Formula & System & Method & Remark & Result \\
\hline
free-standing (110) slab of tetragonal (P42/nmc) HfO$_2$ with 6 cation layers & indexed on a 3.6 × 3.6 × 5.2 Å cell, 1×2 cell, bare, held to its symmetry & r²SCAN on r²SCAN+rVV10 geometries & not checked against measurements; keeps its phase only while its symmetry is held & surface energy (mean of both faces) 1.93 J/m²; energy relative to the bulk monoclinic (P21/c) phase 668.3 meV per cation; magnitude of the difference between its faces' vacuum levels 0.00 eV \\
free-standing (112) slab of tetragonal (P42/nmc) Hf$_{0.5}$Zr$_{0.5}$O$_2$ with 8 cation layers & indexed on a 3.6 × 3.6 × 5.2 Å cell, Hf and Zr in alternate planes, with 1 H2O taken up on each face per 37 Å² cell & PBEsol on r²SCAN+rVV10 geometries & the same calculation in r2SCAN+rVV10 missed its lab check; it may have no barrier to the lower form; only metastable & surface energy (mean of both faces, relative to the crystal and free H2O at 0 K) 0.62 J/m² \\
a free-standing (010) film of 5 cation layers cut from monoclinic (P21/c) ZrO2 & bare & HSE06 on r²SCAN+rVV10 geometries & not checked against measurements; it may have no barrier to the lower form; only metastable & surface energy (mean of both faces) 1.63 J/m²; energy relative to the bulk monoclinic (P21/c) phase 545.7 meV per cation; magnitude of the difference between its faces' vacuum levels 0.13 eV \\
6-cation-layer rutile (P42/mnm) TiO$_2$(100) slab in vacuum & at +2% biaxial strain, bare & r²SCAN on r²SCAN+rVV10 geometries & not checked against measurements & surface energy (mean of both faces, relative to the equally strained crystal) 0.86 J/m²; magnitude of the difference between its faces' vacuum levels 0.00 eV \\